First-principles data

When cubic Ir7 Sc4 Si6 in Im-3m is calculated with linear response in r²SCAN, the electron-phonon coupling λ in r2SCAN is 0.29.